Calculated properties

alpha-SnO in P4/nmm, +3.6% biaxial strain in the (001) plane, other dimensions held by PBE+D3(BJ) -> lowest optical phonon at the zone centre (negative if imaginary) 98.49 cm⁻¹
hexagonal AlS in No. 186 by PBE+D3(BJ) -> lowest optical phonon at the zone centre (negative if imaginary) 19.15 cm⁻¹, mean electronic relative permittivity 5.999, long-wavelength refractive index (mean over directions) 2.449, birefringence (extraordinary less ordinary index) -0.342
Ga5InSb6 in P3m1 by PET-MAD-S 1.6 (machine-learned potential) -> lowest optical phonon at the zone centre (negative if imaginary) 26.90 cm⁻¹
hexagonal ordered W₀.₅Mo₀.₅Se₂ in No. 187, +1% biaxial strain in the (0001) plane by rev-vdW-DF2 -> lowest optical phonon at the zone centre (negative if imaginary) 23.98 cm⁻¹
alpha-NiS, +2.4% biaxial strain in the (0001) plane, other dimensions held by LDA -> lowest optical phonon at the zone centre (negative if imaginary) 65.30 cm⁻¹
monoclinic InSe in C2/m by rev-vdW-DF2 -> lowest optical phonon at the zone centre (negative if imaginary) 51.62 cm⁻¹
In4Sb3P in P-43m by LDA -> lowest optical phonon at the zone centre (negative if imaginary) 41.17 cm⁻¹
SiSn in R-3m, +2% biaxial strain in the (11-20) plane, other dimensions held by PBEsol -> lowest optical phonon at the zone centre (negative if imaginary) 54.24 cm⁻¹